Simulation summary

short-circuited IrAl(110)/Hf0.5Zr0.5O2(001)/IrAl(110) capacitor with a ferroelectric Pca2_1 film, 8 cation planes thick, ordered alloy, CsCl-type IrAl strained to fit the film, abrupt single-domain model, polarization counted from cubic fluorite, polarized from bottom to top, with one O moved from the film's outermost layer into the electrode at the bottom interface, one per 79 Å², neutral cell by PBEsol on r²SCAN+rVV10 geometries (remark: not checked against measurements; an unfinished lab check has two electrodes in the wrong order) => ΔE for O transfer (film → electrode) 2.77 eV
a shorted capacitor of polar (Pca21) Hf0.5Zr0.5O2 (001) between O-ended IrO2(100) electrodes, 8 cation planes thick, ordered alloy, rutile IrO2 strained to fit the film, abrupt single-domain model, polarization counted from cubic fluorite, polarized from bottom to top, with one O moved from the film's outermost layer into the electrode at the bottom interface, one per 79 Å², neutral cell by spin-polarized r²SCAN+rVV10 on geometries relaxed without spin (remark: not checked against measurements; the defect is spread over several sites; an unfinished lab check has two electrodes in the wrong order; the film became distorted at an interface) => ΔE for O transfer (film → electrode) 5.29 eV
a shorted capacitor of polar (Pca21) Hf0.5Zr0.5O2 (001) between Ta-ended TaN(111) electrodes, 8 cation planes thick, ordered alloy, rock-salt TaN strained to fit the film, abrupt single-domain model, polarization counted from cubic fluorite, polarized from bottom to top, with one O moved from the film's outermost layer into the electrode at the bottom interface, one per 79 Å², neutral cell by LDA on r²SCAN+rVV10 geometries (remark: not checked against measurements; an electrode reconstructed; the defect is spread over several sites; an unfinished lab check has two electrodes in the wrong order) => ΔE for O transfer (film → electrode) 0.57 eV
a shorted capacitor of polar (Pca21) Hf0.5Zr0.5O2 (001) between Co-ended CoSi2(001) electrodes, 8 cation planes thick, ordered alloy, fluorite-type CoSi2 strained to fit the film, abrupt single-domain model, polarization counted from cubic fluorite, polarized from bottom to top, with one O moved from the film's outermost layer into the electrode at the top interface, one per 53 Å², neutral cell by r²SCAN+rVV10 (remark: not checked against measurements; the electrode is strained by up to 5.1%; an unfinished lab check has two electrodes in the wrong order) => ΔE for O transfer (film → electrode) 3.61 eV
short-circuited RuO2(100)/Hf0.5Zr0.5O2(001)/RuO2(100) capacitor with a polar Pca2_1 film and O-terminated electrodes, 8 cation planes thick, ordered alloy, rutile RuO2 strained to fit the film, abrupt single-domain model, polarization counted from cubic fluorite, polarized from bottom to top, with one O moved from the film's outermost layer into the electrode at the top interface, one per 79 Å², neutral cell by PBEsol with a finer k-mesh on r²SCAN+rVV10 geometries (remark: not checked against measurements; an energy is sensitive to spin; the moved atom left the layer that it was put in; the defect is spread over several sites; an unfinished lab check has two electrodes in the wrong order; the film became distorted at an interface) => ΔE for O transfer (film → electrode) 4.08 eV
a shorted capacitor of polar (Pca21) Hf0.5Zr0.5O2 (001) between RuAl(110) electrodes, 8 cation planes thick, ordered alloy, CsCl-type RuAl strained to fit the film, abrupt single-domain model, polarization counted from cubic fluorite, polarized from bottom to top, with one O moved from the film's outermost layer into the electrode at the bottom interface, one per 79 Å², neutral cell by PBEsol with a finer k-mesh on r²SCAN+rVV10 geometries (remark: not checked against measurements; an unfinished lab check has two electrodes in the wrong order) => ΔE for O transfer (film → electrode) 2.32 eV
Pca2_1 Hf0.5Zr0.5O2(001) ferroelectric capacitor with Si-terminated WSi2(001) electrodes under short-circuit boundary conditions, 8 cation planes thick, ordered alloy, tetragonal WSi2 strained to fit the film, abrupt single-domain model, polarization counted from cubic fluorite, polarized from bottom to top, with one O moved from the film's outermost layer into the electrode at the bottom interface, one per 53 Å², neutral cell by LDA on r²SCAN+rVV10 geometries (remark: not checked against measurements; an unfinished lab check has two electrodes in the wrong order) => ΔE for O transfer (film → electrode) 3.38 eV
a shorted capacitor of polar (Pca21) Hf0.5Zr0.5O2 (001) between W(110) electrodes, 8 cation planes thick, ordered alloy, bcc W strained to fit the film, abrupt single-domain model, polarization counted from cubic fluorite, polarized from bottom to top, with one O moved from the film's outermost layer into the electrode at the top interface, one per 79 Å², neutral cell by PBEsol on r²SCAN+rVV10 geometries (remark: not checked against measurements; an unfinished lab check has two electrodes in the wrong order) => ΔE for O transfer (film → electrode) 3.02 eV